1. Ca-Pt-Sn compound Ca2Pt2Sn [Immm]: DFT (r2SCAN) DOS at the Fermi level (SOC included) 0.47 per eV per atom